First-principles data

gaseous TiCl3(SMe), name: trichloro(methanethiolato)titanium by ωB97X-D3(BJ) => largest chlorine–titanium–sulfur bond angle 109 degrees
gaseous TiCl4(SMe2), name: tetrachloro(dimethyl sulfide)titanium by ωB97X-D3(BJ) => largest chlorine–titanium–sulfur bond angle 176 degrees